Formula, Space group, System, Functional, Largest lasting moment of a d shell in the paramagnet [μB], Largest instantaneous moment of a d shell [μB]
Al4Ti3C6, R-3m, -, PBEsol+DMFT, 0.000, 1.488
YCrO4F, C2/m, "sulfur-on-oxygen substitution (site 1 of 3), 1/16 substitution", PBEsol+DMFT, 0.041, 1.722